Formula	Symmetry	Method	Remark	ΔH<sub>f</sub> [eV atom⁻¹]
Pb<sub>3</sub>Hg<sub>3</sub>S<sub>2</sub>Se<sub>4</sub>	Cm, #8	DFT-LDA	doubtful: it includes the strain energy of another functional's geometry	-0.27